{"compound": "Sc5Zn4Al", "space_group": "P4/mmm, No. 123", "method": "r²SCAN", "real dielectric function ε_1(633 nm)": 0.18, "imaginary part of the relative permittivity at 633 nm": 21}
{"compound": "CaHf2N3", "space_group": "Immm, No. 71", "method": "r²SCAN", "shortest Hf–N bond length [Å]": 2.04, "shortest Ca–N bond length [Å]": 2.80}
{"compound": "Cs2CeSnSe4", "space_group": "P2/m, No. 10", "system": "Mössbauer signal from 119Sn nuclei", "method": "r2SCAN+rVV10", "Sn isomer shift relative to CaSnO3 or SnO2 [mm/s]": 3.68, "QS(Sn) [mm/s]": -0.15, "V_zz at the Sn nucleus [×10²¹ V/m²]": 1.82, "quadrupole asymmetry parameter for tin": 0.22}
{"compound": "Ba6Tc2ON6", "space_group": "R-3, No. 148", "method": "r²SCAN", "local magnetic moment on Ba [Bohr magnetons]": 0.03, "local magnetic moment on Tc [Bohr magnetons]": 0.18, "local magnetic moment on O [Bohr magnetons]": 0.03}
{"compound": "Sc4Ni2RhGa", "space_group": "R-3m, No. 166", "method": "r²SCAN", "plasma frequency [eV]": 2.73, "rms Fermi velocity ⟨v_F²⟩^(1/2) [×10⁵ m/s]": 3.44, "bulk resistivity × electron mean free path [×10⁻¹⁶ Ω m²]": 25.0, "lowest Drude plasma frequency [eV]": 2.66, "largest intraband plasma frequency [eV]": 2.87, "electrical resistivity times electron mean free path (ρ·λ) for transport along the best axis [×10⁻¹⁶ Ω m²]": 24.1}
{"compound": "MnRhAs", "space_group": "P-62m", "method": "r²SCAN", "plasma frequency [eV]": 2.43, "rms Fermi velocity ⟨v_F²⟩^(1/2) [×10⁵ m/s]": 2.45, "bulk resistivity × electron mean free path [×10⁻¹⁶ Ω m²]": 23.4, "lowest Drude plasma frequency [eV]": 2.30, "largest intraband plasma frequency [eV]": 2.68, "electrical resistivity times electron mean free path (ρ·λ) for transport along the best axis [×10⁻¹⁶ Ω m²]": 22.4}
{"compound": "Zr2WMn3", "space_group": "R-3m, No. 166", "method": "r²SCAN", "R at λ = 450 nm [%]": 57, "R at λ = 550 nm [%]": 57, "R at λ = 633 nm [%]": 58, "R at λ = 650 nm [%]": 58}
{"compound": "Rb6H4S", "space_group": "Cmcm, No. 63", "method": "r2SCAN+rVV10 shifted to the HSE06 gap", "refractive index along the a axis at 589 nm": 1.74, "refractive index along the b axis at 589 nm": 1.77, "refractive index n_c at 589 nm": 1.76}
{"compound": "Hf2Cu3Ga", "space_group": "Fmmm, No. 69", "method": "r²SCAN", "ρλ figure of merit along the worst transport axis [×10⁻¹⁶ Ω m²]": 18.7}
{"compound": "C4H8Li2O8", "space_group": "P-1, No. 2", "method": "r2SCAN+rVV10", "ratio of bulk modulus to shear modulus": 2.41, "speed of longitudinal sound waves [km/s]": 5.46, "speed of sound (transverse waves) [km/s]": 2.82, "average speed of sound [km/s]": 3.16, "θ_Debye [K]": 462, "amorphous limit of the lattice thermal conductivity [W m-1 K-1]": 1.5}
{"compound": "1T-VSe2", "space_group": "P-3m1, No. 164", "method": "r2SCAN + spin-orbit coupling", "MAE density [MJ/m³]": -0.83, "magnetocrystalline energy [meV per magnetic atom]": -0.32, "total spin magnetisation (μ₀M_spin) [T]": 0.20}
{"compound": "La2Ag2O2TeSe", "space_group": "P4mm, No. 99", "method": "r2SCAN shifted to the HSE06 gap", "ordinary refractive index at 589 nm": 2.94, "refractive index n_c at 589 nm": 2.92}